Simulation summary

r2SCAN on HSE06 geometries gives iron on the boron site in BN in F4̄3m (charge 0, spin 5/2, about Td symmetry, nucleus: B with 4 N at 1.53 to 1.58 Å, 2.61 Å from the atom with the most spin, mean of 12 alike) a ¹¹B quadrupolar coupling constant CQ of 0.26 MHz and a net unpaired spin inside the atomic Voronoi polyhedron of 0.013 electrons.